PBE0-D3(BJ)//ωB97X-D3(BJ) predicts that the gas-phase dissociative ionization e⁻ + CoCp(CO)(NCMe) → CoCp(NCMe)⁺ (rearranged) + CO + 2 e⁻ (NCMe: acetonitrile) (remark: not checked against measurements; a ground state's spin is unsure) has a thermochemical threshold energy at 0 K of 6.74 eV.
r2SCAN-D4//ωB97X-D3(BJ) predicts that the gas-phase ion-pair formation e⁻ + BCl2(iPr-amd) → BCl(iPr-amd)⁺ + Cl⁻ + e⁻ (iPr-amd: N,N'-diisopropylacetamidinato) (remark: not checked against measurements) has a thermochemical threshold energy at 0 K of 6.13 eV.
CCSD(T)//ωB97X-D3(BJ) gives the gas-phase dissociative electron attachment e⁻ + Sc(NMe2)2(OH) → Sc(NMe2)2⁻ + OH (remark: not checked against measurements) a thermochemical threshold energy at 0 K of 4.85 eV.
PBE0-D3(BJ)//ωB97X-D3(BJ) gives dissociative electron ionisation of an isolated Cr(CO)5(PH3) molecule into Cr(CO)4(PH3)⁺, neutral CO and 2 outgoing electrons (remark: not checked against measurements; the double hybrid and the other functionals disagree; a ground state's spin is unsure) a thermochemical threshold energy at 0 K of 9.09 eV.
r2SCAN-D4//ωB97X-D3(BJ) gives the gas-phase dissociative ionization e⁻ + VCl3(OSiMe3) → VCl2(OSiMe3)⁺ + Cl + 2 e⁻ (remark: not checked against measurements) a thermochemical threshold energy at 0 K of 11.32 eV.
r2SCAN-D4//ωB97X-D3(BJ) predicts that the gas-phase ion-pair formation e⁻ + Ni(OH)(dmap) → Ni(dmap)⁺ + OH⁻ + e⁻ (dmap: 1-dimethylamino-2-propoxo) (remark: not checked against measurements) has a thermochemical threshold energy at 0 K of 8.88 eV.
r2SCAN-D4//ωB97X-D3(BJ) predicts that the gas-phase dissociative ionization e⁻ + TeCl(OSiMe3) → Te(OSiMe3)⁺ + Cl + 2 e⁻ (remark: not checked against measurements) has a thermochemical threshold energy at 0 K of 10.50 eV.
CCSD(T)//ωB97X-D3(BJ) gives the electron-induced ion-pair dissociation of gaseous TiF4(AsH3) into AsH3⁺ and TiF4⁻ (remark: not checked against measurements; some of this molecule's thresholds have a large triples correction) a thermochemical threshold energy at 0 K of 8.18 eV.
B2GP-PLYP-D3(BJ)//ωB97X-D3(BJ) predicts that dissociative electron ionisation of an isolated AsCl2(NiPr2) molecule into AsCl2⁺, neutral NiPr2 and 2 outgoing electrons (remark: not checked against measurements) has a thermochemical threshold energy at 0 K of 11.21 eV.
CCSD(T)//ωB97X-D3(BJ) predicts that the gas-phase dissociative electron attachment e⁻ + Nb(vinyl)F4 → Nb(vinyl)F3 + F⁻ (remark: not checked against measurements) has a thermochemical threshold energy at 0 K of 2.02 eV.
r2SCAN-D4//ωB97X-D3(BJ) predicts that the gas-phase dissociative ionization e⁻ + W(vtms)(CO)4 → W(CO)4 + SiMe3(vinyl)⁺ + 2 e⁻ (vtms: vinyltrimethylsilane) (remark: not checked against measurements) has a thermochemical threshold energy at 0 K of 10.82 eV.
CCSD(T)//ωB97X-D3(BJ) predicts that the gas-phase dissociative ionization e⁻ + AuMe(PMe3) → Au(PMe3)⁺ + CH3 + 2 e⁻ (remark: not checked against measurements) has a thermochemical threshold energy at 0 K of 8.88 eV.
ωB97M-V//ωB97X-D3(BJ) gives the gas-phase dissociative electron attachment e⁻ + Pd(NH2)(acac) → Pd(acac)⁻ + NH2 (acac: acetylacetonato) (remark: not checked against measurements) a thermochemical threshold energy at 0 K of 1.24 eV.